First-principles data

We ran r2SCAN meta-GGA on Ga6In6As2PSb9 (space group P1) and found that its crystal density is 5.489 g/cc, its mean distance to the closest neighbouring atom is 2.590 Å, its cell parameter a is 8.801 Å, its lattice constant b is 9.821 Å, its lattice parameter c is 9.821 Å and its average distance from As to its 4 nearest neighbors is 2.622 Å.
When a (11-20)-oriented surface of ordered In0.25Ga0.25Al0.5P (space group P3m1) (film 3.9 angstroms in thickness) is calculated with HSE06@PBE, the conduction band minimum below the vacuum level is 3.50 eV.
When a (11-20)-oriented surface of cobalt(II) selenide (space group P6_3/mmc) (film 8.9 angstroms in thickness) is calculated with DFT (PBE), the density of electronic states g(E) within roughly 0.4 eV on either side of the Fermi level is 0.839 states/eV per atom.
When a neutral In vacancy (site 2 of 2) in In2GaSb3 (space group P3m1) (24-atom cell, from the pure elements) is calculated with vdW-DF-C09 (remark: doubtful: it includes the strain energy of another functional's geometry), the E_f is 2.04 eV.
When a (100)-oriented surface of GePb2 (space group I-4m2) (film 7.0 angstroms in thickness) is calculated with r2SCAN meta-GGA, the calculated Eg is 0.00 eV.
When a (100)-oriented surface of ordered In0.8Ga0.2Sb (space group I-4m2) (film 9.3 angstroms in thickness) is calculated with r2SCAN meta-GGA, the specific surface energy is 0.46 J/m^2.
When the (111) surface of Ru (space group Fm-3m) (11.0 Å film) is calculated with DFT (PBEsol), the work function is 5.24 eV. When Ru (hcp, P63/mmc) is measured, the work function is 4.71 eV (298 K).
We ran DFT (PBEsol) on a two-dimensional (2D) nanosheet of ordered Sn0.5Ge0.5STe0.5Se0.5 (remark: doubtful: the cell and its end members may not have kept one structure) and found that its ΔE_mix vs. isostructural 2D SnGeS2Se2 and 2D SnGeS2Te2 is 13.89 meV per atom.
We ran r2SCAN meta-GGA on In_Ti (site 1 of 2) in hafnium tungsten titanium oxide HfWTi2O8 (space group Pmm2) (1/4 substitution) (remark: doubtful: it includes the strain energy of another functional's geometry) and found that its energy of substitution is 3.77 eV.
We ran DFT (PBE) on a (11-20)-oriented surface of InGaAsBi (space group R3m) (film 6.7 angstroms in thickness) and found that its calculated smallest valence-to-conduction band gap at the same k-point is 0.289 eV.
When ordered Sb2S0.5Te2.5 (space group P-1) is calculated with revPBE+D3(BJ), the calculated Eg is 0.00 eV.
We ran PBE+D3(BJ) on Sn2HfS5Se (space group Cm) and found that its CBM effective mass is 0.75 m0.
We ran DFT-LDA on a (10-10)-oriented surface of ZrSiC2 (space group P6_3mc) (film 8.5 angstroms in thickness) (remark: doubtful: it includes the strain energy of another functional's geometry) and found that its specific surface energy is 1.47 J/m^2.
When a sheet of Ge2NCl (space group Pmn21) (1 layer) is calculated with DFT-LDA, the conduction band minimum below the vacuum level is 4.80 eV.
We ran DFT (PBEsol) on Mo_W in omega-tungsten diboride (1/16 substitution) and found that its energy of substitution is -0.38 eV.
We ran DFT-LDA on neutral Te_Se (site 1 of 4) in W3TaSe4Te4 (space group P3m1) (36-site supercell, all Δμ = 0 relative to the elemental phases) (remark: doubtful: it includes the strain energy of another functional's geometry) and found that its E_f is 0.48 eV.
When a (100)-oriented surface of ruthenium disulfide (space group Pnnm) (film 11.3 angstroms in thickness) is calculated with HSE06 hybrid DFT, the work function is 5.24 eV.
When Sb substituting for Si in NiSi2 (space group R-3m) (under -2% of biaxial strain in the (111) plane, 12.5% Sb) is calculated with DFT (PBE), the cell parameter a is 3.772 Å, the lattice parameter c is 10.34 Å, the mean distance between the dopant and its 10 nearest neighbours is 2.678 Å and the atomic volume change ΔΩ/Ω0 is 7.730 %.
We ran DFT-LDA on a (11-20)-oriented surface of cadmium manganese telluride CdMnTe2 (space group P-3m1) (film 8.1 angstroms in thickness) and found that its specific surface energy is 0.37 J/m^2.
We ran optB86b-vdW on ordered Mg0.5Zn0.25Cd0.25Cl2 (space group P-1) (remark: doubtful) and found that its orientationally averaged effective hole mass (harmonic average) is 1.367 m0.
We ran SevenNet-0 (machine-learned potential) on the tantalum titanium oxide TaTiO4 (space group Cmmm) and found that its E_form is -2.90 eV atom⁻¹.
We ran rev-vdW-DF2 on As substituting for Te in MoSeTe (space group P-6m2) (1 in 8) and found that its energy of substitution is 0.56 eV.
When ordered HgSe0.75S0.25 (space group P-43m) is calculated with AM05, the atomic volume is 29.1 Å³/atom.
We ran DFT (PBEsol) on a (010)-oriented surface of delta-dinickel silicide (film 5.6 angstroms in thickness) and found that its specific surface energy is 2.29 J/m^2.
When a neutral P vacancy (next to 4 In) in In4GaP2Sb3 (space group Cm) (30-atom cell, from the pure elements) is calculated with PBE+D3(BJ) (remark: doubtful: it includes the strain energy of another functional's geometry), the E_f is 2.24 eV.
We ran DFT-LDA on a (001)-oriented surface of cuprostibite (dicopper antimonide) (film 12.3 angstroms in thickness) and found that its density of electronic states g(E) within roughly 0.2 eV on either side of the Fermi level is 0.407 states/eV per atom.
We ran PW91 on a (001) thin film of nickel monosilicide (thickness ≈ 8 Å, Ti substituted for the outermost Ni) and found that its work function is 3.78 eV.
When Hg_In in intermetallic Sr2Pd2In (space group P-1) (1/6 substitution) is calculated with PET-MAD-S 1.6 (machine-learned potential), the energy of substitution is 0.19 eV.
When Ga substituting for Ge in GeSi3C3Sn (space group P3m1) (1 in 4) is calculated with DFT-LDA, the density of electronic states g(E) within roughly 0.4 eV on either side of the Fermi level is 0.136 states/eV per atom.
We ran DFT-LDA on a (100)-oriented surface of scandium aluminum nitride Sc5AlN6 (space group C2/m) (film 13.4 angstroms in thickness) and found that its conduction band minimum below the vacuum level is 3.71 eV.
We ran PET-OMat-S+D3(BJ) (machine-learned potential) on a two-dimensional (2D) nanosheet of ordered Sn0.5Ge0.5S2 (space group P2/m) (1-layer) and found that its cleavage energy Ecl is 0.31 J/m^2.
When the scandium aluminum nitride Sc2AlN3 (space group Immm) is calculated with DFT (PBE), the atomic volume is 10.6 Å³/atom.